Compound & Space group & System & Functional & Remark & Electron affinity [eV] \\
\hline
HgTeSe2 & - & Sb substituting for Se in a sheet, 1 in 24 & DFT (LDA) & doubtful & 5.43 \\
cubic Cs2F6IrK & Fm-3m & (1 1 0) face, film 9.6 angstroms in thickness & HISS & - & 1.52 \\
AcZnAsO & P4/nmm & (101) surface, 11.3 Å film & BEEF-vdW & - & 2.23 \\
orthorhombic AlGa2N3 & Cmc21 & (1 0 0) face, film 9.5 angstroms in thickness & HSE06@PBE & - & 3.27 \\
KLiCrO4 & I-4 & (100) surface, 11.0 Å film & DFT (r2SCAN) & - & 2.90 \\
HgAsP & P3m1 & (11-20) surface, 7.0 Å film & mBEEF & - & 4.68 \\
MgCd2S3 & - & (10-10) film, about 10 Å thick ({211} on the underlying cubic axes), with Hg for the outermost Cd & DFT-PBEsol & - & 4.98 \\
monoclinic FFrO2Se & P21/m & (0 1 0) face, film 16.5 angstroms in thickness & hybrid DFT (HSE06) & - & 2.23 \\